| Compound | Theory | E − E$_{initial}$ [eV] |
|---|---|---|
| Si: the Si(001) surface with 1 C, 1 Si, 1 Sn and 2 H added, structure cb857a | r²SCAN | -0.46 |